Q: What does PET-MAD-S 1.6 (machine-learned potential) give for zinc-blende boron monophosphide [F-43m] (uniaxial ε_[001] = -2.4%, ε⊥ = 0)?
A: The frequency of the lowest Γ-point optical mode (negative values denote imaginary frequencies) is 825.9 cm⁻¹.

Q: What does EAM (force field) give for Ni7Cu [Fm-3m] (cell parameters taken from Pd7Cu)?
A: The frequency of the lowest Γ-point optical mode (negative values denote imaginary frequencies) is 35.53 cm⁻¹.

Q: What does GGA-PBEsol give for SiGe [Imm2] (-2.4% biaxial strain in the (001) plane)?
A: The average volume per atom is 21.8 Å3/atom.

Q: What does r²SCAN give for In2AlGaP3As [Cm] ((010)-plane biaxial strain: -1%)?
A: The average volume per atom is 23.2 Å3/atom.

Q: What does GGA-PBEsol give for TiIrCu [Cmcm] (remark: without LO-TO splitting)?
A: The highest-frequency Γ mode without LO–TO splitting is 295 cm⁻¹.

Task: estimate the GGA-PBEsol result for AuAl [Pnma] (remark: without LO-TO splitting).
Answer: highest-frequency Γ mode without LO–TO splitting 335 cm⁻¹

Task: estimate the AM05 result for YZrCu2 [Fm-3m].
Answer: D(E) averaged from about 0.2 eV below to about 0.2 eV above EF 1.371 states/eV per atom, average band velocity magnitude at EF 2.502 10⁵ m/s and largest atomic spin magnetic moment 0.000 Bohr magnetons

Q: What does optB86b-vdW give for HfNbC [Pmn21]?
A: The D(E) averaged from about 0.2 eV below to about 0.2 eV above EF is 0.414 states/eV per atom.